With r2SCAN meta-GGA, we obtain for Ba₂Ag₁₅Sn₂ (R3̄m, #166) an electric field gradient Vzz at Ba of 5.49 ×10²¹ V/m², a quadrupole asymmetry parameter for barium of 0.00, an absolute value of the nuclear quadrupole coupling constant of barium of 31.3 MHz, a highest Ba NQR frequency of 15.7 MHz, an electric field gradient Vzz at Sn of -13.5 ×10²¹ V/m² and a quadrupole asymmetry parameter for tin of 0.00.
Calculations on La₂Pt₄Sn₃Sb (P4̄m2, #115) with r2SCAN meta-GGA yield an electric field gradient Vzz at La of -2.23 ×10²¹ V/m², a quadrupole asymmetry parameter for lanthanum of 0.99, an absolute value of the nuclear quadrupole coupling constant of lanthanum of 11.1 MHz, a highest La NQR frequency of 2.13 MHz, an electric field gradient Vzz at Sb of -12.5 ×10²¹ V/m² and a quadrupole asymmetry parameter for antimony of 0.00.
With r2SCAN meta-GGA, we obtain for ZrCu2Ga3 (Cmmm) an electric field gradient Vzz at Zr of -2.54 ×10²¹ V/m², a quadrupole asymmetry parameter for zirconium of 0.43, an absolute value of the nuclear quadrupole coupling constant of zirconium of 10.8 MHz, a highest Zr NQR frequency of 3.14 MHz, an electric field gradient Vzz at Cu of 2.44 ×10²¹ V/m² and a quadrupole asymmetry parameter for copper of 0.02.
With r2SCAN meta-GGA, we obtain for Ag₃SeF₈ (C222, #21) an electric field gradient Vzz at Se of 3.40 ×10²¹ V/m² and a quadrupole asymmetry parameter for selenium of 0.06.
With r2SCAN meta-GGA, we obtain for Ba2(HF)3(AsF6)(BF4)2F (P63/mmc) an electric field gradient Vzz at H of 2.03 ×10²¹ V/m², a quadrupole asymmetry parameter for hydrogen of 0.01, an absolute value of the nuclear quadrupole coupling constant of hydrogen of 0.141 MHz and a highest H NQR frequency of 0.106 MHz.
Calculations on AcMg3Bi3 (R-3) with r²SCAN+rVV10 yield an electric field gradient Vzz at Bi of 12.9 ×10²¹ V/m², a quadrupole asymmetry parameter for bismuth of 0.80, an absolute value of the nuclear quadrupole coupling constant of bismuth of 132 MHz and a highest Bi NQR frequency of 20.8 MHz.
With r2SCAN meta-GGA, we obtain for SrScZn₁₇ (R3m, #160) an electric field gradient Vzz at Sr of -0.06 ×10²¹ V/m², a quadrupole asymmetry parameter for strontium of 0.00, an absolute value of the nuclear quadrupole coupling constant of strontium of 0.435 MHz, a highest Sr NQR frequency of 0.073 MHz, an electric field gradient Vzz at Sc of -0.41 ×10²¹ V/m² and a quadrupole asymmetry parameter for scandium of 0.00.
Calculations on Na₅UO₂(HSO₄)(SO₄)₃·H₂O (P1̄, #2) with r2SCAN meta-GGA yield an electric field gradient Vzz at U of 101 ×10²¹ V/m² and a quadrupole asymmetry parameter for uranium of 0.07.
Calculations on C10H10Cl4I2N2O2U (C2/m) with r²SCAN+rVV10 yield an electric field gradient Vzz at O of -0.26 ×10²¹ V/m², a quadrupole asymmetry parameter for oxygen of 0.14, an absolute value of the nuclear quadrupole coupling constant of oxygen of 0.161 MHz, a highest O NQR frequency of 0.048 MHz, an electric field gradient Vzz at I of 120 ×10²¹ V/m² and a quadrupole asymmetry parameter for iodine of 0.17.
Calculations on SrCaAg10 (Pmmm) with r2SCAN meta-GGA yield an electric field gradient Vzz at Sr of 4.45 ×10²¹ V/m², a quadrupole asymmetry parameter for strontium of 0.02, an absolute value of the nuclear quadrupole coupling constant of strontium of 32.8 MHz, a highest Sr NQR frequency of 5.46 MHz, an electric field gradient Vzz at Ca of 2.29 ×10²¹ V/m² and a quadrupole asymmetry parameter for calcium of 0.01.
Calculations on SrMg₁₁Zn (C2/m, #12) with r2SCAN meta-GGA yield an electric field gradient Vzz at Sr of 1.29 ×10²¹ V/m², a quadrupole asymmetry parameter for strontium of 0.07, an absolute value of the nuclear quadrupole coupling constant of strontium of 9.49 MHz, a highest Sr NQR frequency of 1.58 MHz, an electric field gradient Vzz at Zn of -1.19 ×10²¹ V/m² and a quadrupole asymmetry parameter for zinc of 0.37.
Calculations on SrP₂S₆ (C2/c, #15) with r²SCAN+rVV10 yield an electric field gradient Vzz at Sr of 3.40 ×10²¹ V/m², a quadrupole asymmetry parameter for strontium of 0.45, an absolute value of the nuclear quadrupole coupling constant of strontium of 25.1 MHz, a highest Sr NQR frequency of 4.11 MHz, an electric field gradient Vzz at P of -4.04 ×10²¹ V/m² and a quadrupole asymmetry parameter for phosphorus of 0.68.
Calculations on MnGeSe3 (P21/m) with r²SCAN+rVV10 yield an electric field gradient Vzz at Mn of 0.39 ×10²¹ V/m², a quadrupole asymmetry parameter for manganese of 0.20, an absolute value of the nuclear quadrupole coupling constant of manganese of 3.10 MHz, a highest Mn NQR frequency of 0.923 MHz, an electric field gradient Vzz at Ge of -1.51 ×10²¹ V/m² and a quadrupole asymmetry parameter for germanium of 0.39.
With r2SCAN meta-GGA, we obtain for Pt₂Ag₂Au₅ (P1̄, #2) an electric field gradient Vzz at Ag of -1.19 ×10²¹ V/m² and a quadrupole asymmetry parameter for silver of 0.68.
With r2SCAN meta-GGA, we obtain for SrPd2In2 (Pnma) an electric field gradient Vzz at Sr of 2.35 ×10²¹ V/m², a quadrupole asymmetry parameter for strontium of 0.40, an absolute value of the nuclear quadrupole coupling constant of strontium of 17.3 MHz and a highest Sr NQR frequency of 2.85 MHz.
With r2SCAN meta-GGA, we obtain for MgIn₅ (Cmmm, #65) an electric field gradient Vzz at Mg of 0.06 ×10²¹ V/m², a quadrupole asymmetry parameter for magnesium of 0.51, an absolute value of the nuclear quadrupole coupling constant of magnesium of 0.286 MHz and a highest Mg NQR frequency of 0.082 MHz.
Calculations on YCoCuGe₂ (I4̄m2, #119) with r2SCAN meta-GGA yield an electric field gradient Vzz at Cu of -0.54 ×10²¹ V/m², a quadrupole asymmetry parameter for copper of 0.00, an absolute value of the nuclear quadrupole coupling constant of copper of 2.87 MHz, a highest Cu NQR frequency of 1.43 MHz, an electric field gradient Vzz at Ge of 5.98 ×10²¹ V/m² and a quadrupole asymmetry parameter for germanium of 0.33.
Calculations on ZnNiTiO₄ (P4₁22, #91) with r²SCAN+U yield an electric field gradient Vzz at Zn of 1.04 ×10²¹ V/m², a quadrupole asymmetry parameter for zinc of 0.61, an absolute value of the nuclear quadrupole coupling constant of zinc of 3.06 MHz, a highest Zn NQR frequency of 0.864 MHz, an electric field gradient Vzz at Ni of 0.64 ×10²¹ V/m² and a quadrupole asymmetry parameter for nickel of 0.19.
Calculations on LuY₃S₄ (C2/m, #12) with r2SCAN meta-GGA yield an electric field gradient Vzz at Lu of 0.61 ×10²¹ V/m², a quadrupole asymmetry parameter for lutetium of 0.71, an absolute value of the nuclear quadrupole coupling constant of lutetium of 51.1 MHz and a highest Lu NQR frequency of 10.4 MHz.
Calculations on Cs₂RbPa₂O₇ (I4/mmm, #139) with r2SCAN meta-GGA yield an electric field gradient Vzz at Cs of 1.45 ×10²¹ V/m², a quadrupole asymmetry parameter for cesium of 0.00, an absolute value of the nuclear quadrupole coupling constant of cesium of 0.120 MHz, a highest Cs NQR frequency of 0.026 MHz, an electric field gradient Vzz at Rb of -0.31 ×10²¹ V/m² and a quadrupole asymmetry parameter for rubidium of 0.00.
Calculations on MgZr₉In₂ (P4/mmm, #123) with r2SCAN meta-GGA yield an electric field gradient Vzz at Mg of -0.04 ×10²¹ V/m², an electric field gradient Vzz at In of 0.42 ×10²¹ V/m², a quadrupole asymmetry parameter for indium of 0.00, an absolute value of the nuclear quadrupole coupling constant of indium of 7.82 MHz and a highest In NQR frequency of 1.30 MHz.
Calculations on Cs2Ce2TeS3 (P3m1) with r²SCAN+rVV10 yield an electric field gradient Vzz at Te of 3.46 ×10²¹ V/m² and a quadrupole asymmetry parameter for tellurium of 0.00.
Calculations on V₆CrFe (C2/m, #12) with r2SCAN meta-GGA yield an electric field gradient Vzz at Cr of -0.71 ×10²¹ V/m², a quadrupole asymmetry parameter for chromium of 0.80, an absolute value of the nuclear quadrupole coupling constant of chromium of 2.56 MHz, a highest Cr NQR frequency of 1.41 MHz, an electric field gradient Vzz at Fe of 0.58 ×10²¹ V/m² and a quadrupole asymmetry parameter for iron of 0.73.
With r2SCAN meta-GGA, we obtain for WC-type ZrTe an electric field gradient Vzz at Zr of 1.20 ×10²¹ V/m², a quadrupole asymmetry parameter for zirconium of 0.00, an absolute value of the nuclear quadrupole coupling constant of zirconium of 5.12 MHz, a highest Zr NQR frequency of 1.53 MHz, an electric field gradient Vzz at Te of 3.02 ×10²¹ V/m² and a quadrupole asymmetry parameter for tellurium of 0.00.
Calculations on Ni₆Cu₃Zn (Cm, #8) with r2SCAN meta-GGA yield an electric field gradient Vzz at Zn of 2.43 ×10²¹ V/m², a quadrupole asymmetry parameter for zinc of 0.41, an absolute value of the nuclear quadrupole coupling constant of zinc of 7.17 MHz and a highest Zn NQR frequency of 2.09 MHz.
Calculations on Cu5Zn2Ga2 (C2/m) with r2SCAN meta-GGA yield an electric field gradient Vzz at Zn of -3.20 ×10²¹ V/m², a quadrupole asymmetry parameter for zinc of 0.96, an absolute value of the nuclear quadrupole coupling constant of zinc of 9.45 MHz, a highest Zn NQR frequency of 2.52 MHz, an electric field gradient Vzz at Ga of 7.11 ×10²¹ V/m² and a quadrupole asymmetry parameter for gallium of 0.01.
Calculations on PtZr₆Br₁₅ (Im3̄m, #229) with r²SCAN+rVV10 yield an electric field gradient Vzz at Pt of 0.00 ×10²¹ V/m², an electric field gradient Vzz at Zr of -5.50 ×10²¹ V/m², a quadrupole asymmetry parameter for zirconium of 0.00, an absolute value of the nuclear quadrupole coupling constant of zirconium of 23.4 MHz and a highest Zr NQR frequency of 7.03 MHz.
With r²SCAN+U+rVV10, we obtain for RbAgCoCl4 (P21/m) an electric field gradient Vzz at Co of 0.68 ×10²¹ V/m², a quadrupole asymmetry parameter for cobalt of 0.09, an absolute value of the nuclear quadrupole coupling constant of cobalt of 6.91 MHz and a highest Co NQR frequency of 1.48 MHz.
Calculations on RbLiMoO₄ (Cc, #9) with r2SCAN meta-GGA yield an electric field gradient Vzz at Rb of 2.34 ×10²¹ V/m², a quadrupole asymmetry parameter for rubidium of 0.16, an absolute value of the nuclear quadrupole coupling constant of rubidium of 7.55 MHz, a highest Rb NQR frequency of 3.79 MHz, an electric field gradient Vzz at Li of -0.046 ×10²¹ V/m² and a quadrupole asymmetry parameter for lithium of 0.13.
Calculations on C₁₂H₂₈Cl₂CuN₄O₂ (P1̄, #2) with r²SCAN+rVV10 yield an electric field gradient Vzz at Cu of -10.0 ×10²¹ V/m², a quadrupole asymmetry parameter for copper of 0.34, an absolute value of the nuclear quadrupole coupling constant of copper of 53.4 MHz, a highest Cu NQR frequency of 27.2 MHz, an electric field gradient Vzz at O of -18.5 ×10²¹ V/m² and a quadrupole asymmetry parameter for oxygen of 0.84.
Calculations on Zr₂PSe₂ (R3̄m, #166) with r²SCAN+rVV10 yield an electric field gradient Vzz at Se of 0.98 ×10²¹ V/m² and a quadrupole asymmetry parameter for selenium of 0.00.
Calculations on Y₃Sc₃IrSi₂ (P6̄2m, #189) with r2SCAN meta-GGA yield an electric field gradient Vzz at Si of 0.21 ×10²¹ V/m² and a quadrupole asymmetry parameter for silicon of 0.00.